DFT results

PBEsol run on rhombohedral In3BP3As in R3m finished: formation energy = 0.08 eV per atom
PBEsol run on cubic CaAuCu4 in F-43m finished: formation energy = -0.20 eV per atom
PET-OMAD-S (machine-learned potential) run on rhombohedral Nb2RuAl3 in R-3m finished: formation energy = -0.45 eV per atom
HSE06 run on monoclinic SrP in C2/m finished: formation energy = -0.92 eV per atom
PBEsol run on Mg2Hf3GeO10 in Cm finished: formation energy = -2.96 eV per atom
HSE06 run on tetragonal ScZrP2 in P4/mmm finished: formation energy = -1.64 eV per atom
r²SCAN+rVV10 run on orthorhombic CaLaRhNi in Amm2 (remark: doubtful: it includes the strain energy of another functional's geometry) finished: formation energy = -0.37 eV per atom
PET-OMat-S (machine-learned potential) run on hexagonal SrPdAg in P-6m2 finished: formation energy = -0.41 eV per atom
PET-OMAD-S (machine-learned potential) run on orthorhombic TiNbAl2 in Pmn21 finished: formation energy = -0.32 eV per atom
PBEsol run on monoclinic Y2S3 in C2/c finished: formation energy = -2.13 eV per atom; vs expt.: Y2S3 (P21/m): formation enthalpy -1180 kJ/mol (298 K)
HSE06 run on trigonal Na2PbCl6 in P-3m1 finished: formation energy = -1.18 eV per atom
PBEsol run on Nb4ZnGeC2 in P-6m2 finished: formation energy = -0.52 eV per atom
SCAN run on Sc6BiSbPS3 in C2 (remark: doubtful: it includes the strain energy of another functional's geometry) finished: formation energy = -1.59 eV per atom
r2SCAN run on trigonal SrLaAg2Ge2 in P-3m1 finished: formation energy = -0.61 eV per atom
SevenNet-0 (machine-learned potential) run on trigonal Ga4Al2PSb5 in P3m1 finished: formation energy = -0.17 eV per atom
r2SCAN run on tetragonal Hg2GeSiAs4 in I-4 finished: formation energy = -0.03 eV per atom
SCAN run on SrZrP2O8 in P-3m1 finished: formation energy = -3.13 eV per atom
rSCAN run on trigonal W2MoSi2C5 in P3m1 (remark: doubtful: it includes the strain energy of another functional's geometry) finished: formation energy = 0.28 eV per atom
HSE06 run on hexagonal BaLiSn in P63/mmc finished: formation energy = -0.48 eV per atom
PET-OMAD-S (machine-learned potential) run on rhombohedral CuAl4Si in R-3m finished: formation energy = -0.05 eV per atom
LDA run on orthorhombic Ag2GeSe2Te in Cmc21 (remark: doubtful: it includes the strain energy of another functional's geometry) finished: formation energy = -0.06 eV per atom
r2SCAN run on monoclinic YLu3Co4 in Cm finished: formation energy = -0.09 eV per atom
PBEsol run on monoclinic W5Ru3 in Pm finished: formation energy = 0.14 eV per atom
r²SCAN+SOC run on Ca3Hf2ZrN6 in C2/m (remark: doubtful: it includes the strain energy of another functional's geometry) finished: formation energy = -1.80 eV per atom